According to r2SCAN+rVV10 with HSE06 band edges, In-site Mn (MnIn) in AgInSeS in Cc, #9 (at the chemical potential limit most favorable to the defect) (remark: further charges may be stable) has a formation energy with Fermi level at valence band top (charge -1) of 1.32 eV.
According to r2SCAN+SOC, Fe₂Co₄Ge₂C in I4/mmm, #139 has a magnetic anisotropy constant of 0.019 MJ/m³ and a magnetic anisotropy energy of 0.0020 meV per magnetic atom.